Simulation summary

We ran GGA-PBEsol on Au₂FeMn [Pmmm] and found that its net magnetic moment is 0.00 μB per atom.